r²SCAN predicts that an O atom (bonded to 2 Ga and 1 Zn; 2.47 Å from the defect) at an O vacancy holding two H (charge +2; as one H on metal and a hydroxyl; the missing O was bonded to 3 Ga; nearest metals Ga at 1.6 Å, Ga at 2.0 Å, Ga at 2.7 Å, Ga at 3.4 Å and Ga at 3.4 Å) in amorphous Ga-Zn oxide (Ga:Zn = 2:1) (remark: not checked against measurements; a learned potential made the glass; includes a lasting rearrangement of the glass; without the cell's charged background, about 0.2 eV higher per unit of positive charge; with the core hole its sign may differ) has an initial-state chemical shift of the O 1s binding energy from its mean in the defect-free film of 0.34 eV and an initial-state O 1s core-level shift (CLS) from the same atom's binding energy in the pristine structure of 0.14 eV.
harmonic transition-state theory on rev-vdW-DF2 gives the dissociation of adsorbed RhO(Me-amd) into adsorbed RhO and adsorbed Me-amd on Rh(111) (Me-amd: N,N'-dimethylacetamidinate) (remark: this method missed its lab check on barriers) a base-10 logarithm of the forward reaction rate constant in s⁻¹ at 200 °C of 6.6, a base-10 logarithm of the forward reaction rate constant in s⁻¹ at 300 °C of 7.9, a base-10 logarithm of the forward reaction rate constant in s⁻¹ at 400 °C of 8.8 and a common logarithm of the rate constant of the back reaction in s⁻¹ per site, at 300 °C and unit coverages of 11.2.
ωB97M-V//r²SCAN+rVV10 gives the reaction Y* + NH3(g) → Y(NH3)* at a top Y atom (originally bonded to 8 F) on YF3(010) (1.66 nm² surface cell) (remark: not checked against measurements) a ΔE_uptake of the ligand of -1.11 eV.
r²SCAN+rVV10 predicts that vacancy-compensated Ca-doped Pca2₁ HfO2, Ca on 3.12% of cation sites and vacancies on 1.56% of O sites (εxx = εyy = -3% referred to the polar phase's (111) plane, this phase's own lowest-energy orientation, one SQS realization, Hf31CaO63) has an ECN of Ca of 6.0, a mean Ca bond length of 2.271 Å, an ECN of Hf of 6.7, a mean Hf bond length of 2.107 Å, an ECN of O of 3.4 and a mean O bond length of 2.108 Å.